Calculated properties

r2SCAN gives Ba3SnS4 (P4/mmm) a mean electron mass of 0.23 m_e.
r2SCAN gives Na$_{2}$LiVH$_{6}$ (Fm$\bar{3}$m, no. 225) a net moment of 0.20 μB/atom.
r2SCAN gives Pt$_{2}$PdMn$_{3}$ (P3m1, no. 156) (opposite spins on successive (11$\bar{2}$0) layers) a net moment of 0.00 μB/atom.
HISS gives InNiGaF6 (P312) a lowest optical phonon at the zone centre (negative if imaginary) of 49.57 cm⁻¹.
r2SCAN+D3(BJ) gives C$_{3}$H$_{6}$N$_{2}$S (P2$_{1}$/c, no. 14) (at 0.5 GPa) a change in volume of -3.374 %.
PBEsol gives CoCu2O3 (Cmmm) (remark: not the ground state) a net moment of 0.49 μB/atom.
HSE06 gives La$_{2}$AsSe (Fmmm, no. 69) (remark: doubtful: it includes the strain energy of another functional's geometry) an energy relative to the Pmmn order of -2.138 meV/atom.
rev-vdW-DF2 predicts that InBNSb (P3m1) has an energy of formation of 0.25 eV/atom.
r2SCAN gives Hg$_{4}$ZnSeTe$_{4}$ (I$\bar{4}$m2, no. 119) (biaxially strained by -2% in the (001) plane) a lattice constant a of 4.439 Å, a lattice constant c of 32.91 Å, a density of 7.463 g/cm³, a mean distance to the nearest neighbour of 2.735 Å, a shortest distance from Te to its first shell of neighbours of 2.662 Å and a longest distance from Te to its first shell of neighbours of 2.828 Å.
BEEF-vdW predicts that ZrPtSi (Pnma, no. 62) (remark: doubtful: it includes the strain energy of another functional's geometry) has an energy of formation of -1.12 eV/atom.
PBEsol gives WIr$_{2}$Co (I4/mmm, no. 139) (+−+− spin arrangement) a net moment of 0.00 μB/atom.
HSE06 predicts that body-centered tetragonal BN has a theoretical band gap of 6.10 eV. Measurements on BN (hexagonal, P63/mmc) find a band gap of 5.9 eV.
SG4 predicts that PbZnTe$_{2}$ (R3m, no. 160) has a theoretical smallest direct gap of 0.938 eV.
PET-OMAD-S (machine-learned potential) gives ZrCo$_{2}$Sb$_{2}$ (P$\bar{3}$m1, no. 164) (at 1.5 GPa) a volume of 17.7 Å³/atom.
HSE06 predicts that Ba$_{2}$TiSnO$_{6}$ (P4/mmm, no. 123) (-0.75% strain applied along the [001] axis) has a theoretical band gap of 3.26 eV.
PBEsol gives Cr (Im-3m) (+0.5% biaxial strain in the (001) plane) a reflectance at 589 nm of 62.29 %, a refractive index at 589 nm of 4.420 and a refractive index at 193 nm of 0.996. Experimentally, unstrained Cr (Im-3m) has a refractive index of 3.18 (at 563.5 nm).